PET-OMat-S (machine-learned potential) predicts that LaAgW<sub>2</sub>O<sub>8</sub> (silver lanthanum double tungstate) in I-4 has a bulk modulus of 69 GPa. r²SCAN gives a neutral calcium vacancy defect in Ca3 N1 Tl1 in Pm-3m (simulation box of 40 atoms) a mean outward shift of the defect site's first shell of neighbours of 0.174 Å and a largest shift of a host atom of 0.174 Å. SCAN gives scandium on the iron site (12-fold site) in Al8 Fe5 in I-43m (1 out of 10) a density of states within about 0.4 eV of the Fermi level of 0.450 states/eV per atom, a spin polarisation near the Fermi level of -22.88 %, a net spin moment of the cell of 17.13 μB and a largest spin moment on one atom of 2.491 μB. r²SCAN predicts that Ge1 Li4 Pb2 S4 Se4 Sn1 in P2 (remark: doubtful: the cell and its end members may not have kept one structure) has an energy of mixing from Li2PbSnS2Se2 and Li2PbGeS2Se2 in the P2 structure of 4.201 meV/atom. r²SCAN predicts that a neutral rhodium vacancy defect in Mg3 Pt2 Rh1 in P-3m1 (pure-element reservoirs, 48-atom supercell) has a defect formation energy of 0.99 eV. MACE-MPA-0 (machine-learned potential) predicts that Ge4 Hf4 Mo1 Ta3 in Pm has an energy of formation of -0.58 eV/atom. HSE gives niobium on the hafnium site in a sheet of Br1 H1 Hf1 S1 (1 out of 9) (remark: doubtful) an ionization energy of 6.00 eV. r²SCAN+D3(BJ) predicts that an ultrathin sheet of Mo1 Se2 Te2 W1 in Cm (1L) has an energy of formation of -0.34 eV/atom. HSE gives Al2 Ga3 P5(1 0 0) in C2 (4.3 Å slab) a theoretical band gap of 1.42 eV. GGA-PBEsol predicts that Ba4 Cu1 Pd1 Zn2 in P-6m2 has a bulk modulus of 18 GPa. r²SCAN gives selenium on the sulfur site (next to 4 Ag and 2 Y) in Ag1 Ca1 S3 Y1 in C2/m (1 out of 18) a substitution energy of 0.35 eV. r²SCAN+SOC predicts that B2 Mo5 P1 in I4/mcm has a density of states within about 0.4 eV of the Fermi level of 0.620 states/eV per atom. optB88-vdW gives Au5Cu3 in P4/mmm a density of states within about 0.4 eV of the Fermi level of 0.296 states/eV per atom. GGA-PBEsol predicts that V substituting for Fe in L10 NiFe in P4/mmm (1 in 16) (remark: doubtful) has a lattice constant a of 2.466 Å, a lattice constant c of 3.546 Å, a mean distance from the doped site to its 12 nearest neighbours of 2.484 Å and a change in volume per atom of 0.175 %. evGW@r²SCAN predicts that As substituting for Ta in KTaO3 in Pm-3m (12.5% As) (remark: doubtful: the k-mesh, or the interpolation on it, may be too coarse) has a theoretical widest gap near the Fermi level of 3.457 eV and a theoretical gap between filled and empty levels of 3.457 eV. When undoped KTaO3 (perovskite, Pm-3m) is measured, the band gap is 3.5 eV. HSE gives a neutral barium vacancy defect (7-fold site) in Ag3 Ba3 Mg1 in P-1 (simulation box of 28 atoms) a density of states within about 0.4 eV of the Fermi level of 0.582 states/eV per atom. r²SCAN predicts that Ba1 Ga1 Mg1 Sn2(1 0 0) in I-4m2 (4.7 Å slab) has a work function of 3.25 eV. DFT-LDA gives Ge4SnSiN8 in R3m (remark: doubtful: it includes the strain energy of another functional's geometry) an energy of mixing from Ge2SiN4 and Ge2SnN4 in the R3m structure of 55.39 meV/atom. HSE predicts that phosphorus on the antimony site in chalcopyrite ZnSiSb<sub>2</sub> (1 out of 32) has a theoretical widest gap near the Fermi level of 1.123 eV and a theoretical gap between filled and empty levels of 1.123 eV. HSE06+D3(BJ) gives an ultrathin sheet of Te5 V1 in Cmcm (N = 2 layers) a theoretical band gap of 0.00 eV. GGA-PBEsol gives tantalum on the vanadium site in Ir3 V1 Y2 in R-3m (1 out of 4) a substitution energy of -0.17 eV. GGA-PBEsol gives γ-SrRh<sub>2</sub>As<sub>2</sub> a density of states within about 0.4 eV of the Fermi level of 0.688 states/eV per atom. r²SCAN gives phosphorus on the germanium site (site 2 of 5) in C1 Ge7 in Pmm2 (7.14% P-doped) a density of states within about 0.4 eV of the Fermi level of 0.137 states/eV per atom. r²SCAN predicts that Ti2Rh3 in I4/mmm has a volume of 14.7 Å³/atom. WC gives iodine on the selenium site in kesterite-type copper zinc tin selenide (1 out of 20) (remark: doubtful: it includes the strain energy of another functional's geometry) a substitution energy of 0.10 eV. GGA-PBEsol gives neutral antisite arsenic on the magnesium sublattice in As2 Mg2 Pd3 in C2/m (simulation box of 28 atoms) a density of states within about 0.4 eV of the Fermi level of 0.389 states/eV per atom. r²SCAN predicts that Co1 Ni2 Ti1 in P4/mmm has a density of states within about 0.4 eV of the Fermi level of 0.431 states/eV per atom, a spin polarisation near the Fermi level of -79.02 % and a largest spin moment on one atom of 0.940 μB. r²SCAN predicts that Re substituting for Ir in Ir in I4/mmm (1 in 36) has a lattice constant a of 2.720 Å, a lattice constant c of 3.842 Å, a mean distance from the doped site to its 12 nearest neighbours of 2.700 Å and a change in volume per atom of 0.046 %. PET-OMat-S (machine-learned potential) predicts that In2 Pd2 Rh1 Sn1 Y3 in Amm2 has an energy of formation of -0.86 eV/atom. r²SCAN gives a neutral aluminum vacancy defect in Al1 Au2 Y3 in P4/mmm (simulation box of 24 atoms) a density of states within about 0.4 eV of the Fermi level of 0.637 states/eV per atom. HSE gives V substituting for Ta in Ta2GaC MAX phase in P63/mmc (1 in 16) a density of states within about 0.4 eV of the Fermi level of 0.298 states/eV per atom. r²SCAN gives Co4 Nb1 Ti5 in P4/mmm a density of states within about 0.2 eV of the Fermi level of 0.691 states/eV per atom, a spin polarisation near the Fermi level of 37.34 % and a largest spin moment on one atom of 1.402 μB.